Calculated properties

According to harmonic transition-state theory on RPBE//rev-vdW-DF2, the reaction star-C4* → CCC* + C* on Al/Sc-terminated Al3Sc(111) (star-C4: three bare carbon atoms around a fourth) (remark: an adsorbed atom has sunk below the surface) has a log10(k_rev/s⁻¹) at 300 °C, per site at unit coverages of -6.5. According to harmonic transition-state theory on RPBE//rev-vdW-DF2, AlH(CH3)2Cl(ads) + Ti(CH3)Cl2(ads) → Ti(CH3)2Cl2(ads) + AlH(CH3)Cl(ads) on Al-terminated γ-TiAl(110) (remark: close to its periodic image, so may depend on the cell's size; a lower path, on which other bonds change too, may exist; the barrier may be far too high, as the path may not begin at the reactant's lowest pose; only an estimate, as no saddle converged) has a log10(k_rev/s⁻¹) at 300 °C, per site at unit coverages of 0.9. According to harmonic transition-state theory on r²SCAN+rVV10//rev-vdW-DF2, the reaction MoO2I2* + H* → MoO2I* + HI* on Mo(110) (remark: the same calculation in rev-vdW-DF2 missed its lab check on barriers; a bond is so stretched that an adsorbate may be little more than its pieces; no saddle, and the path may rise further) has a log10(k_rev/s⁻¹) at 300 °C, per site at unit coverages of 12.6. According to harmonic transition-state theory on r²SCAN+rVV10//rev-vdW-DF2, the dissociation of adsorbed Al(CH3CH(CH2)CH3)2Cl into adsorbed Al(CH3CH(CH2)CH3)2 and Cl on Al-terminated Al3Ta(110) (remark: the same calculation in rev-vdW-DF2 missed its lab check on barriers) has a log10(k_rev/s⁻¹) at 300 °C, per site at unit coverages of 12.1 and a log10 of the reaction probability per gas-surface collision at 300 °C of 0.0.